Simulation summary

| formula | symmetry | functional | density of states at the Fermi level [per eV per atom] |
|---|---|---|---|
| In₃PtPdSc₃ | P6̄ | r2SCAN meta-GGA | 0.54 |
| Al₅Zn₇ | C2/m | r2SCAN meta-GGA | 0.31 |